{"compound": "Sr2HfZrO6", "space_group": "Fm-3m", "method": "HSE06@PBE", "calculated minimum direct energy gap [eV]": 5.370}
{"compound": "orthorhombic WPtSi", "space_group": "Pnma", "method": "LAK", "calculated E_gap [eV]": 0.00}
{"compound": "CsOs2O6", "space_group": "Fd-3m", "system": "-1.5% biaxial strain in the (001) plane", "method": "PET-OMAD-S (machine-learned potential)", "E_strain [meV atom⁻¹]": 5.280, "average in-plane normal stress (+ tensile, − compressive) [GPa]": -3.962}
{"compound": "orthorhombic GePb3C3Sn", "space_group": "Pmm2", "system": "-0.75% uniaxial strain along [100]", "method": "DFT (PBEsol)", "V/N [A^3/atom]": 20.3}